Relaxed structures from a DFT study of Pt on Ge's site at the 90° Shockley partial in Ge (Fd-3m)

They can include metastable forms and reference structures, such as a clean host or a free molecule. Learned potentials proposed many of the starting structures, and made any amorphous part.

The defect in the dipole's cell (Ge575Pt, charge +2), relaxed in r2SCAN:
576
Lattice="19.6666 -19.7399 -0.006 21.9507 19.7399 -0.0039 0 0 16.0607" pbc="T T T"
Ge 17.17 -13.564 0.043
Ge 24.098 -13.558 0.038
Ge 19.485 -12.743 0.034
Ge 26.368 -12.69 0.028
Ge 12.451 -10.288 0.031
Ge 14.789 -9.454 -0.004
Ge 10.134 -6.044 0.048
Ge 32.071 6.039 0.043
Ge 34.4 6.945 0.045
Ge 27.418 9.457 -0.002
Ge 29.757 10.288 0.03
Ge 15.819 12.744 0.004
Ge 22.717 12.747 0.035
Ge 18.101 13.573 0.032
Ge 25.029 13.565 0.046
Ge 21.931 -16.856 0.097
Ge 17.273 -16.028 0.082
Ge 7.803 -6.948 0.054
Ge 10.123 -3.521 0.071
Ge 33.159 -2.997 0.11
Ge 5.281 -2.871 0.114
Ge 36.91 2.873 0.092
Ge 9.04 3.031 0.116
Ge 32.067 3.511 0.068
Ge 4.537 3.726 0.1
Ge 17.996 16.026 0.091
Ge 24.923 16.03 0.09
Ge 20.269 16.866 0.09
Ge 39.579 -0.416 0.16
Ge 2.584 0.421 0.196
Ge 37.195 0.407 0.21
Ge 4.939 -0.409 0.267
Ge 9.489 0.653 0.548
Ge 32.684 -0.635 0.603
Ge 11.866 0.668 1.491
Ge 30.319 -0.651 1.552
Ge 16.45 -0.414 1.764
Ge 23.391 -0.403 1.84
Ge 18.81 0.414 1.826
Ge 25.742 0.426 1.791
Ge 29.773 -10.224 1.937
Ge 32.086 -7.091 1.936
Ge 25.223 -6.989 1.943
Ge 20.658 -6.164 1.942
Ge 27.523 -6.187 1.92
Ge 20.771 -3.698 1.905
Ge 27.581 -3.749 1.888
Ge 13.73 -3.631 1.899
Ge 29.89 -3.038 1.876
Ge 16.132 -2.864 1.892
Ge 23.101 -2.859 1.896
Ge 19.101 2.869 1.889
Ge 26.07 2.876 1.904
Ge 12.308 3.05 1.861
Ge 28.467 3.65 1.914
Ge 21.434 3.705 1.9
Ge 14.62 3.758 1.874
Ge 14.678 6.2 1.917
Ge 21.548 6.17 1.943
Ge 16.976 7.01 1.932
Ge 10.119 7.102 1.937
Ge 12.432 10.236 1.944
Ge 20.651 -13.563 2.048
Ge 15.988 -12.747 2.046
Ge 22.947 -12.736 2.039
Ge 15.965 -10.273 2.008
Ge 22.909 -10.276 1.993
Ge 18.293 -9.457 1.994
Ge 11.288 -9.426 2.041
Ge 25.201 -9.437 1.981
Ge 18.329 -6.989 1.953
Ge 11.304 -6.915 2.044
Ge 34.356 -6.237 2.031
Ge 13.662 -6.117 1.957
Ge 28.542 6.131 1.967
Ge 7.847 6.257 2.048
Ge 30.903 6.919 2.04
Ge 23.877 6.994 1.952
Ge 30.92 9.429 2.04
Ge 16.995 9.462 1.969
Ge 23.913 9.463 1.996
Ge 19.293 10.286 1.99
Ge 26.242 10.28 2.009
Ge 19.252 12.744 2.034
Ge 26.219 12.754 2.048
Ge 21.548 13.571 2.045
Ge 18.465 -16.85 2.098
Ge 20.763 -16.024 2.093
Ge 13.663 -13.587 2.062
Ge 6.594 -6.149 2.067
Ge 34.294 -3.806 2.095
Ge 6.513 -3.672 2.107
Ge 36.519 -2.885 2.105
Ge 8.832 -2.77 2.118
Ge 33.376 2.779 2.115
Ge 5.686 2.896 2.118
Ge 35.695 3.679 2.092
Ge 7.91 3.825 2.112
Ge 21.436 16.033 2.092
Ge 23.732 16.856 2.103
Ge 1.453 -0.419 2.186
Ge 40.711 0.422 2.165
Ge 36.151 -0.433 2.279
Ge 6.054 0.443 2.295
Ge 8.434 -0.326 2.484
Ge 33.779 0.346 2.503
Ge 12.931 -0.312 3.574
Ge 29.269 0.324 3.62
Ge 15.33 0.426 3.748
Ge 19.925 -0.416 3.846
Ge 26.875 -0.412 3.767
Ge 28.626 -9.443 3.946
Ge 28.628 -7.024 3.931
Ge 30.944 -6.32 3.93
Ge 24.11 -6.147 3.944
Ge 30.945 -3.919 3.901
Ge 17.279 -3.698 3.908
Ge 24.217 -3.684 3.906
Ge 19.636 -2.874 3.907
Ge 26.534 -2.861 3.885
Ge 12.561 -2.763 3.898
Ge 22.274 0.428 3.852
Ge 29.644 2.775 3.908
Ge 15.671 2.875 3.876
Ge 22.566 2.885 3.91
Ge 17.987 3.701 3.898
Ge 24.923 3.709 3.914
Ge 11.258 3.932 3.895
Ge 18.091 6.166 3.94
Ge 11.261 6.333 3.933
Ge 13.577 7.035 3.932
Ge 19.49 -12.738 4.05
Ge 26.368 -12.691 4.043
Ge 12.453 -10.284 4.048
Ge 19.456 -10.273 4.007
Ge 26.334 -10.254 3.994
Ge 14.791 -9.45 4.012
Ge 21.767 -9.448 3.995
Ge 14.822 -6.965 3.971
Ge 21.8 -6.983 3.955
Ge 17.174 -6.166 3.955
Ge 25.032 6.177 3.96
Ge 20.405 6.991 3.953
Ge 27.382 6.98 3.975
Ge 13.579 9.454 3.952
Ge 20.438 9.455 3.994
Ge 27.416 9.462 4.016
Ge 15.87 10.267 3.989
Ge 22.749 10.281 4.006
Ge 29.757 10.287 4.048
Ge 15.839 12.701 4.035
Ge 22.716 12.747 4.047
Ge 18.109 13.567 4.05
Ge 21.929 -16.855 4.109
Ge 17.286 -16.02 4.1
Ge 17.177 -13.557 4.059
Ge 24.098 -13.558 4.053
Ge 7.803 -6.947 4.071
Ge 10.134 -6.044 4.065
Ge 10.123 -3.52 4.087
Ge 33.165 -3.013 4.114
Ge 5.282 -2.87 4.125
Ge 36.928 2.88 4.112
Ge 9.039 3.029 4.131
Ge 32.084 3.531 4.084
Ge 4.537 3.725 4.114
Ge 32.074 6.051 4.061
Ge 34.406 6.953 4.062
Ge 25.029 13.565 4.059
Ge 18.006 16.022 4.103
Ge 24.924 16.03 4.102
Ge 20.279 16.863 4.11
Ge 39.629 -0.413 4.195
Ge 2.582 0.42 4.199
Ge 4.937 -0.409 4.273
Ge 37.278 0.421 4.252
Ge 32.718 -0.639 4.564
Ge 9.486 0.651 4.564
Ge 30.35 -0.651 5.541
Ge 11.863 0.666 5.508
Ge 16.45 -0.413 5.783
Ge 18.811 0.416 5.849
Ge 25.763 0.425 5.799
Ge 32.087 -7.087 5.947
Ge 27.527 -6.182 5.933
Ge 20.774 -3.696 5.918
Ge 27.589 -3.74 5.899
Ge 13.73 -3.631 5.916
Ge 29.902 -3.035 5.887
Ge 16.131 -2.864 5.909
Ge 23.104 -2.856 5.908
Ge 23.405 -0.401 5.851
Ge 19.1 2.872 5.907
Ge 26.078 2.876 5.915
Ge 12.307 3.049 5.878
Ge 28.478 3.645 5.92
Ge 21.433 3.706 5.92
Ge 14.62 3.757 5.893
Ge 14.679 6.198 5.937
Ge 15.967 -10.271 6.024
Ge 22.911 -10.273 6.009
Ge 29.773 -10.224 5.952
Ge 18.295 -9.455 6.01
Ge 25.203 -9.433 5.996
Ge 18.331 -6.987 5.968
Ge 25.227 -6.985 5.957
Ge 20.659 -6.162 5.958
Ge 34.362 -6.247 6.041
Ge 13.662 -6.117 5.974
Ge 28.546 6.128 5.977
Ge 21.547 6.172 5.961
Ge 16.979 7.003 5.956
Ge 23.876 6.996 5.972
Ge 10.118 7.101 5.952
Ge 17.001 9.452 5.997
Ge 23.912 9.465 6.013
Ge 12.431 10.239 5.956
Ge 19.297 10.281 6.006
Ge 26.241 10.281 6.027
Ge 19.26 12.738 6.049
Ge 18.476 -16.847 6.116
Ge 20.77 -16.02 6.111
Ge 13.668 -13.586 6.078
Ge 20.656 -13.559 6.064
Ge 15.992 -12.745 6.062
Ge 22.951 -12.733 6.055
Ge 11.288 -9.425 6.058
Ge 11.304 -6.915 6.061
Ge 6.591 -6.145 6.082
Ge 34.303 -3.819 6.096
Ge 6.51 -3.669 6.122
Ge 36.527 -2.891 6.113
Ge 8.83 -2.768 6.134
Ge 33.385 2.775 6.125
Ge 5.683 2.895 6.134
Ge 35.702 3.68 6.109
Ge 7.908 3.824 6.127
Ge 7.845 6.256 6.063
Ge 30.907 6.914 6.061
Ge 30.921 9.427 6.059
Ge 26.216 12.756 6.065
Ge 21.555 13.567 6.062
Ge 21.447 16.028 6.107
Ge 23.74 16.855 6.118
Ge 1.483 -0.417 6.205
Ge 40.762 0.429 6.187
Ge 36.176 -0.436 6.28
Ge 6.045 0.441 6.311
Ge 8.427 -0.325 6.5
Ge 33.804 0.338 6.472
Ge 12.928 -0.313 7.59
Ge 29.297 0.332 7.623
Ge 26.9 -0.411 7.776
Ge 15.326 0.425 7.764
Ge 28.63 -7.021 7.944
Ge 30.945 -6.315 7.942
Ge 30.957 -3.915 7.914
Ge 17.283 -3.697 7.924
Ge 24.221 -3.681 7.918
Ge 19.642 -2.872 7.923
Ge 26.537 -2.855 7.895
Ge 12.56 -2.763 7.914
Ge 19.942 -0.415 7.864
Ge 22.301 0.424 7.873
Ge 29.655 2.78 7.917
Ge 15.67 2.872 7.893
Ge 22.574 2.883 7.926
Ge 17.987 3.699 7.917
Ge 24.933 3.703 7.931
Ge 11.257 3.934 7.91
Ge 11.26 6.337 7.949
Ge 13.576 7.043 7.948
Ge 19.458 -10.272 8.023
Ge 26.336 -10.252 8.009
Ge 14.791 -9.452 8.027
Ge 21.769 -9.446 8.011
Ge 28.627 -9.44 7.96
Ge 14.823 -6.966 7.986
Ge 21.804 -6.981 7.97
Ge 17.175 -6.166 7.97
Ge 24.114 -6.144 7.959
Ge 18.093 6.161 7.961
Ge 25.035 6.173 7.976
Ge 20.405 6.993 7.971
Ge 27.387 6.971 7.991
Ge 13.576 9.465 7.97
Ge 20.439 9.457 8.013
Ge 27.417 9.458 8.031
Ge 15.868 10.278 8.01
Ge 22.75 10.282 8.025
Ge 21.931 -16.854 8.129
Ge 17.289 -16.019 8.116
Ge 17.181 -13.557 8.074
Ge 24.099 -13.557 8.07
Ge 19.492 -12.737 8.066
Ge 26.369 -12.689 8.059
Ge 12.453 -10.287 8.064
Ge 7.801 -6.943 8.085
Ge 10.133 -6.043 8.08
Ge 10.122 -3.52 8.103
Ge 33.181 -3.02 8.109
Ge 5.282 -2.869 8.145
Ge 36.936 2.874 8.125
Ge 9.038 3.031 8.147
Ge 32.099 3.502 8.11
Ge 4.538 3.726 8.132
Ge 32.08 6.033 8.081
Ge 34.406 6.947 8.077
Ge 29.754 10.293 8.061
Ge 15.837 12.717 8.058
Ge 22.717 12.748 8.067
Ge 18.114 13.561 8.06
Ge 25.029 13.567 8.078
Ge 18.017 16.011 8.108
Ge 24.924 16.032 8.122
Ge 20.286 16.861 8.119
Ge 39.655 -0.413 8.194
Ge 2.583 0.421 8.229
Ge 37.32 0.42 8.238
Ge 4.938 -0.408 8.299
Ge 32.776 -0.639 8.539
Ge 9.483 0.653 8.579
Ge 30.408 -0.633 9.539
Ge 11.861 0.667 9.522
Ge 16.45 -0.415 9.796
Ge 25.818 0.416 9.832
Ge 27.531 -6.173 9.945
Ge 20.78 -3.697 9.934
Ge 27.593 -3.732 9.906
Ge 13.73 -3.631 9.93
Ge 29.9 -3.005 9.883
Ge 16.132 -2.865 9.924
Ge 23.115 -2.857 9.926
Ge 23.44 -0.405 9.877
Ge 18.81 0.414 9.86
Ge 19.103 2.869 9.921
Ge 26.092 2.872 9.934
Ge 12.306 3.049 9.893
Ge 28.491 3.632 9.942
Ge 21.435 3.706 9.933
Ge 14.619 3.757 9.907
Ge 15.962 -10.282 10.039
Ge 22.913 -10.272 10.024
Ge 29.775 -10.214 9.968
Ge 18.291 -9.46 10.025
Ge 25.206 -9.43 10.011
Ge 32.086 -7.063 9.968
Ge 18.33 -6.991 9.983
Ge 25.231 -6.981 9.972
Ge 20.66 -6.163 9.972
Ge 13.662 -6.117 9.989
Ge 28.55 6.12 9.994
Ge 14.678 6.198 9.951
Ge 21.548 6.172 9.976
Ge 16.978 7.004 9.971
Ge 23.878 6.995 9.985
Ge 10.121 7.108 9.968
Ge 16.999 9.454 10.013
Ge 23.913 9.464 10.028
Ge 12.431 10.256 9.975
Ge 19.295 10.284 10.024
Ge 26.242 10.28 10.041
Ge 18.471 -16.851 10.134
Ge 20.766 -16.022 10.128
Ge 13.656 -13.613 10.09
Ge 20.655 -13.561 10.08
Ge 15.982 -12.761 10.076
Ge 22.95 -12.732 10.071
Ge 11.289 -9.424 10.072
Ge 11.304 -6.914 10.075
Ge 34.358 -6.217 10.067
Ge 6.592 -6.146 10.099
Ge 34.292 -3.772 10.131
Ge 6.511 -3.67 10.139
Ge 36.545 -2.901 10.111
Ge 35.683 3.64 10.121
Ge 7.91 3.828 10.143
Ge 7.848 6.262 10.079
Ge 30.904 6.925 10.064
Ge 30.92 9.433 10.067
Ge 19.256 12.742 10.068
Ge 26.218 12.755 10.08
Ge 21.551 13.57 10.08
Ge 21.441 16.031 10.126
Ge 23.735 16.857 10.138
Ge 8.83 -2.768 10.15
Ge 1.466 -0.416 10.232
Ge 36.244 -0.449 10.249
Ge 40.732 0.423 10.217
Ge 33.381 2.666 10.15
Ge 5.687 2.898 10.15
Ge 6.05 0.444 10.33
Ge 8.43 -0.325 10.517
Ge 33.88 0.175 10.518
Ge 12.928 -0.313 11.604
Ge 29.439 0.296 11.697
Ge 26.974 -0.432 11.812
Ge 15.327 0.425 11.778
Ge 30.957 -3.814 11.936
Ge 17.283 -3.699 11.937
Ge 24.23 -3.684 11.936
Ge 19.642 -2.874 11.935
Ge 26.555 -2.867 11.92
Ge 12.56 -2.764 11.929
Ge 19.936 -0.417 11.872
Ge 22.292 0.425 11.875
Ge 29.673 2.77 11.943
Ge 15.67 2.872 11.906
Ge 22.574 2.883 11.938
Ge 17.987 3.698 11.93
Ge 24.933 3.704 11.941
Ge 11.258 3.935 11.925
Ge 19.455 -10.276 12.038
Ge 26.347 -10.236 12.024
Ge 14.792 -9.452 12.041
Ge 21.767 -9.448 12.026
Ge 28.641 -9.414 11.975
Ge 14.824 -6.966 12
Ge 21.804 -6.983 11.985
Ge 28.649 -6.984 11.96
Ge 17.176 -6.167 11.985
Ge 30.966 -6.244 11.958
Ge 24.116 -6.147 11.975
Ge 18.093 6.161 11.975
Ge 25.036 6.173 11.989
Ge 11.26 6.337 11.964
Ge 13.576 7.041 11.961
Ge 20.405 6.993 11.985
Ge 27.388 6.972 12.003
Ge 13.576 9.463 11.981
Ge 20.438 9.457 12.028
Ge 27.418 9.457 12.044
Ge 15.864 10.28 12.023
Ge 22.75 10.281 12.039
Ge 21.933 -16.852 12.144
Ge 17.277 -16.029 12.133
Ge 17.172 -13.566 12.09
Ge 24.104 -13.55 12.084
Ge 19.486 -12.742 12.081
Ge 26.375 -12.677 12.074
Ge 12.456 -10.285 12.076
Ge 7.803 -6.947 12.101
Ge 10.133 -6.044 12.095
Ge 10.122 -3.52 12.118
Ge 33.166 -2.818 12.101
Ge 36.92 2.86 12.141
Ge 32.089 3.536 12.08
Ge 4.541 3.731 12.147
Ge 32.079 6.056 12.076
Ge 34.407 6.95 12.086
Ge 29.757 10.289 12.076
Ge 15.831 12.722 12.071
Ge 22.716 12.747 12.082
Ge 18.108 13.566 12.082
Ge 25.029 13.566 12.093
Ge 18.004 16.017 12.128
Ge 24.923 16.03 12.137
Ge 20.275 16.862 12.142
Ge 5.281 -2.869 12.16
Ge 39.615 -0.416 12.237
Ge 2.583 0.423 12.245
Ge 9.039 3.031 12.163
Ge 4.938 -0.408 12.314
Ge 37.252 0.399 12.286
Pt 32.562 -0.473 12.476
Ge 9.486 0.653 12.595
Ge 11.863 0.667 13.537
Ge 30.426 -0.638 13.751
Ge 16.45 -0.415 13.809
Ge 25.791 0.416 13.816
Ge 20.777 -3.699 13.947
Ge 27.589 -3.749 13.944
Ge 13.73 -3.632 13.944
Ge 16.132 -2.865 13.937
Ge 23.111 -2.86 13.937
Ge 23.42 -0.406 13.872
Ge 18.81 0.413 13.872
Ge 19.102 2.868 13.935
Ge 26.087 2.869 13.943
Ge 12.307 3.049 13.908
Ge 28.486 3.637 13.949
Ge 21.435 3.706 13.946
Ge 14.62 3.757 13.921
Ge 22.911 -10.276 14.039
Ge 29.774 -10.214 13.98
Ge 18.289 -9.463 14.04
Ge 25.202 -9.434 14.027
Ge 32.076 -7.065 13.972
Ge 18.329 -6.993 13.998
Ge 25.226 -6.989 13.989
Ge 20.659 -6.166 13.987
Ge 27.525 -6.183 13.969
Ge 34.33 -6.181 14.048
Ge 13.662 -6.118 14.003
Ge 29.886 -3.009 13.955
Ge 28.549 6.121 14.006
Ge 14.678 6.198 13.964
Ge 21.548 6.171 13.99
Ge 16.977 7.005 13.984
Ge 23.877 6.995 13.999
Ge 10.12 7.109 13.981
Ge 16.998 9.455 14.025
Ge 23.913 9.463 14.042
Ge 12.43 10.254 13.981
Ge 19.293 10.285 14.039
Ge 18.47 -16.851 14.147
Ge 20.765 -16.022 14.142
Ge 13.645 -13.612 14.105
Ge 20.653 -13.563 14.094
Ge 15.975 -12.764 14.091
Ge 22.948 -12.734 14.085
Ge 15.958 -10.284 14.054
Ge 11.289 -9.427 14.085
Ge 11.305 -6.917 14.089
Ge 6.592 -6.147 14.113
Ge 34.266 -3.716 14.108
Ge 36.524 -2.888 14.139
Ge 33.316 2.75 14.125
Ge 35.667 3.639 14.131
Ge 7.848 6.262 14.093
Ge 30.908 6.914 14.081
Ge 30.921 9.425 14.084
Ge 26.242 10.279 14.055
Ge 19.255 12.743 14.084
Ge 26.218 12.754 14.094
Ge 21.55 13.569 14.094
Ge 21.438 16.029 14.14
Ge 6.511 -3.671 14.153
Ge 8.83 -2.769 14.165
Ge 1.467 -0.418 14.246
Ge 40.734 0.425 14.231
Ge 5.687 2.898 14.165
Ge 7.911 3.828 14.158
Ge 23.732 16.855 14.152
Ge 36.053 -0.46 14.278
Ge 6.051 0.443 14.344
Ge 8.431 -0.325 14.532
Ge 33.585 0.26 14.501
Ge 12.93 -0.313 15.618
Ge 29.228 0.33 15.7
Ge 26.853 -0.419 15.831
Ge 15.328 0.425 15.792
Ge 19.641 -2.874 15.95
Ge 26.526 -2.868 15.936
Ge 12.561 -2.764 15.943
Ge 19.934 -0.417 15.885
Ge 22.29 0.424 15.886
Ge 15.671 2.872 15.921
Ge 17.988 3.698 15.943
Ge 11.259 3.936 15.939
Ge 26.335 -10.254 16.04
Ge 21.765 -9.451 16.04
Ge 28.626 -9.442 15.993
Ge 14.822 -6.968 16.015
Ge 21.799 -6.986 16.001
Ge 28.628 -7.024 15.979
Ge 30.945 -6.322 15.983
Ge 17.174 -6.168 15.999
Ge 24.109 -6.15 15.99
Ge 30.946 -3.925 15.957
Ge 17.282 -3.699 15.952
Ge 24.213 -3.688 15.955
Ge 29.625 2.774 15.969
Ge 22.571 2.882 15.951
Ge 24.93 3.704 15.953
Ge 18.093 6.161 15.987
Ge 25.035 6.173 16.002
Ge 11.261 6.339 15.977
Ge 13.576 7.045 15.973
Ge 20.405 6.992 16
Ge 27.387 6.973 16.017
Ge 13.574 9.467 15.992
Ge 20.438 9.456 16.042
Ge 15.858 10.296 16.024
Ge 19.453 -10.278 16.053
Ge 22.75 10.281 16.053
